Calculated properties

We ran DFT-PBEsol on a (110)-oriented surface of intermetallic MgZrIrAl (F$\bar{4}$3m) (11.3 Å thin film) and found that its workfunction is 3.9 eV.

When $\mathrm{Cd_{Hg}}$ in Cu$_2$HgSnSTe$_3$ (Cm) (1 in every 4 substituted) is calculated with SG4 (remark: doubtful: it includes the strain energy of another functional's geometry), the substitution energy E$_{sub}$ is -0.5 eV.

When $\mathrm{V_{Yb}}^{0}$ in ytterbium zinc arsenide YbZn$_2$As$_2$ (P$\bar{3}$m1) (30-atom host supercell) is calculated with MS1 (remark: doubtful), the density of states within about 0.4 eV of the Fermi energy is 0.235 states/eV per atom.

As measured, AlSb (zincblende, F-43m) has an electron affinity of 3.6 eV (300 K). We ran r²SCAN+D3(BJ) on a (001)-oriented surface of aluminum antimonide AlSb (P4$_2$/mnm) (10.9 Å thin film) and found that its electron affinity (EA) is 4.0 eV.

We ran vdW-DF-C09 on $\mathrm{Ta_{Ru}}$ in strontium cobalt ruthenium oxide Sr$_3$CoRuO$_6$ (R$\bar{3}$c) (1 in every 4 substituted) and found that its total spin moment per cell is 17 μB and its largest single-site spin moment (m$_{max}$) is 2.529 μB.

When SrHN (I4mm) is calculated with HSE12, the theoretical minimum direct band gap is 3.440 eV.

When intermetallic TaNb (R$\bar{3}$m) is calculated with hybrid DFT (HSE06), the bulk modulus is 200 GPa.

When $\mathrm{Tl_{In}}$ (next to 4 P) in AgIn$_3$P$_2$Se$_2$ (P$\bar{4}$m2) (1 in every 12 substituted) is calculated with DFT (r2SCAN), the substitution energy E$_{sub}$ is 1.1 eV.

We ran DFT (r2SCAN) on HgZnSSe (Pm) and found that its hole eff. mass (directional harmonic avg.) is 0.181 m_0.

We ran hybrid DFT (HSE06) on the (110) surface of Cs5HF4 (I4/m) (6.7 Å film) and found that its theoretical VBM–CBM gap is 3.2 eV.

When the (101) surface of Mg4Pd5Bi (P4/mmm) (9.5 Å film) is calculated with TM, the density of states within about 0.2 eV of the Fermi energy is 0.460 states/eV per atom.

We ran hybrid DFT (HSE06) on the strontium rhodium silver antimonide Sr$_2$Rh$_3$AgSb$_4$ (P$\bar{4}$m2) and found that its formation energy per atom is -0.8 eV/atom.

When $\mathrm{Br_{Te}}$ (4-fold site) in rhodium telluride Rh$_3$Te$_8$ (R$\bar{3}$) (1 in every 24 substituted) is calculated with PET-OMAD-S (machine-learned potential), the substitution energy E$_{sub}$ is 0.7 eV.

When Ru2Cu3Al5 (C2/m) is calculated with DFT-PBEsol, the formation energy per atom is -0.4 eV/atom.

When Mg$_2$Hg$_2$Pb$_3$GeAs$_8$ (C2) is calculated with DFT-PBEsol, the formation energy per atom is 0.0 eV/atom.

In experiments on Ga (Cmce), the work function is 4.35 eV (polycrystal, 273 K, photoemission). When a (010)-oriented surface of Ga (Cmcm) (4.0 Å thin film) is calculated with LDA+SOC, the workfunction is 4.6 eV.

When Nb substituting for Ti in TiV2Sn (P42/mmc) (12.5% Nb) is calculated with DFT-PBEsol (remark: doubtful: the cells may differ in a second way, such as a distortion that only some of them made, so their differences needn't come from the stated change), the density of states within about 0.4 eV of the Fermi energy is 1.349 states/eV per atom.

When TiPd2Au4 (C2/m) is calculated with DFT-PBEsol, the bulk modulus is 186 GPa.

When the barium lanthanum gold telluride BaLaAuTe$_3$ (Cmcm) is calculated with DFT (r2SCAN), the theoretical largest energy gap near the Fermi level is 1.175 eV and the theoretical energy separation between the highest filled and lowest empty states is 1.175 eV.

We ran hybrid DFT (HSE06) on a film with its surfaces parallel to the (11$\bar{2}$0) planes of titanium vanadium carbide TiVC$_2$ (thickness t ≈ 7 Å (ordered-cell indices), Ta substitution at the outermost V sites) and found that its density of states within about 0.2 eV of the Fermi energy is 0.284 states/eV per atom.

When the (100) surface of Ag2CuSnSe4 (I-42m) (11.4 Å film) is calculated with BEEF-vdW (remark: doubtful: it includes the strain energy of another functional's geometry), the specific surface energy is 0.4 J/m2.

We ran SevenNet-0 (machine-learned potential) on NaSr$_3$Sb$_2$H (Immm) and found that its polycrystalline shear modulus in the Voigt-Reuss-Hill approximation is 14.86 GPa, its VRH-averaged elastic modulus E is 38.53 GPa, its VRH Poisson's ratio is 0.297, its longitudinal wave speed c$_L$ in a polycrystal is 3.497 km/s, its transverse wave speed c$_T$ in a polycrystalline solid is 1.881 km/s and its Debye temperature Θ$_D$ from the average sound velocity is 201.3 K.

When Co substituting for Al in AlN (F-43m) (3.7% Co) is calculated with PBEsol+DMFT, the largest persistent d-electron local moment in the paramagnet is 3.590 μB and the largest instantaneous d-shell moment m$_{inst}$ is 3.643 μB.

We ran hybrid DFT (HSE06) on $\mathrm{N_{i}}^{0}$ in hafnium titanium niobium nitride HfTi$_5$Nb$_2$N$_8$ (I4/mmm) (32-atom supercell, elemental reference states) (remark: doubtful: it includes the strain energy of another functional's geometry) and found that its E$_{form}$ is 3.3 eV.

We ran r²SCAN+rVV10 on a (100)-oriented surface of calcium nickel ruthenium germanide CaNiRuGe$_2$ (I$\bar{4}$m2) (6.0 Å thin film) and found that its specific surface energy is 1.8 J/m2.

When the (001) surface of Nb2Sn (I4/mmm) (18.1 Å film) is calculated with HISS (remark: doubtful: it includes the strain energy of another functional's geometry), the specific surface energy is 3.6 J/m2.

When GdAlO$_3$ perovskite (Pnma) is calculated with EV93, the magnetic moment is 1.4 μ_B/atom.

When Pd substituting for Ni (next to 2 Au and 10 Ni) in Ni8Au (I4/mmm) (12.5% Pd) is calculated with PBEsol+SOC, the density of states within about 0.4 eV of the Fermi energy is 1.515 states/eV per atom, the total spin moment per cell is 4.62 μB, the largest single-site spin moment (m$_{max}$) is 0.653 μB and the largest orbital moment magnitude on any atom is 0.057 μB.

We ran r²SCAN+rVV10 on $\mathrm{Ni_{Cu}}^{0}$ in intermetallic TiNi$_2$Cu (P4/mmm) (32-atom supercell, elemental reference states) and found that its E$_{form}$ is 0.0 eV.

We ran DFT (LDA) on a sheet of InSnTe (R-3m) (1 layer) and found that its theoretical VBM–CBM gap is 0.2 eV.

When Ru2ZnO6 (P42/mnm) is calculated with DFT (r2SCAN) (remark: doubtful: the average over energy may be far from the value at the Fermi level itself, and can even change the other way), the density of states within about 0.4 eV of the Fermi energy is 0.558 states/eV per atom.

We ran DFT (LDA) on the (001) surface of Y2NiSi2 (C2/m) (8.8 Å film) (remark: doubtful: it includes the strain energy of another functional's geometry) and found that its specific surface energy is 1.5 J/m2.